Formula  Theory  Remark  Electron barrier from the lower sheet into the upper [eV]
SiH on PdSe2  r2SCAN+rVV10 with HSE06 band edges  -  1.063
HfS2 on MoSTe  r2SCAN+rVV10 with HSE06 band edges  unreliable, as it has next to no gap  -1.152
vertical HfSSe/hafnium disulfide heterostructure of monolayers  r2SCAN+rVV10 with HSE06 band edges  -  0.078
vertical PtSSe/zirconium disulfide heterostructure of monolayers  r2SCAN+rVV10 with HSE06 band edges  -  1.034
vertical palladium disulfide/WSSe heterostructure of monolayers  r2SCAN+rVV10 with HSE06 band edges  -  -0.647
MoTeS on MoSi2N4  r2SCAN+rVV10 with HSE06 band edges  -  -1.155